compound; space group; case; method; remark; result
V15Rh; Pm-3m; neutral V vacancy (site 1 of 4), 32-atom cell, Rh-rich; r2SCAN+SOC; -; formation enthalpy 2.72 eV
PtTeSe₄; P-1, no. 2; sheet, 1 layer; HSE06+D3(BJ); -; CBM depth below vacuum 4.47 eV
CaCuAs; P-62m, no. 189; -; DFT-PBEsol; without LO-TO splitting; top zone-centre optical mode 282 cm^-1
RbAuZnS₂; C2/m, no. 12; As-for-S substitution, 1 in 12; hybrid DFT (HSE06); -; "calculated largest gap near E_F 2.294 eV; calculated energy gap between occupied and unoccupied states 0.000 eV"